crystal; case; method; lowest Te–F Wiberg bond index; largest WBI among the Te–F bonds; Wiberg bond order of the Te–hydroxide bond
aqueous [TeF2(OH)2]; seesaw, singlet; ωB97M-V/SMD//B3LYP-D4 with no outer waters; 0.45; 0.47; 0.78